Simulation summary

Formula  Space group  Method  Remark  Result
BaMo(PO$_4$)$_2$  P$\bar{3}$, #147  r²SCAN+U  -  elastic constant C$_{15}$ -0.7 GPa
Ag$_2$GaSbTe$_4$  Fmm2, #42  r²SCAN+rVV10  -  elastic constant C$_{55}$ 13.4 GPa
VMnAlC  P$\bar{3}$m1, #164  r2SCAN  -  elastic constant C$_{12}$ 62.9 GPa
La$_6$IrTe$_5$  C2/m, #12  r²SCAN+rVV10  -  elastic constant C$_{46}$ 12.8 GPa
Mo2SbSe2  P21/m  r2SCAN  -  elastic constant C$_{35}$ 5.2 GPa
CoMn$_2$RuN$_4$  P1, #1  r2SCAN  -  elastic constant C$_{45}$ 0.1 GPa; elastic constant C$_{56}$ -0.6 GPa
Ag$_5$Zn$_2$Al$_2$  P$\bar{1}$, #2  r2SCAN  -  elastic constant C$_{15}$ 0.1 GPa
PdCrO$_4$  I4$_1$md, #109  r2SCAN  elastically unstable  elastic constant C$_{66}$ -24.0 GPa
PrNiGe  Pnma, #62  r2SCAN  -  elastic constant C$_{11}$ 101 GPa
BaLaMg2  P4/mmm  r2SCAN  -  elastic constant C$_{33}$ 35.9 GPa
HfZr$_2$Ni$_2$Pd$_2$Sb$_4$  Pm, #6  r2SCAN  -  elastic constant C$_{55}$ 35.6 GPa; elastic constant C$_{15}$ 1.3 GPa; elastic constant C$_{25}$ -12.6 GPa; elastic constant C$_{35}$ 1.0 GPa
Ti$_4$Mn$_2$Ga$_5$  P2/m, #10  r2SCAN  -  elastic constant C$_{46}$ -0.8 GPa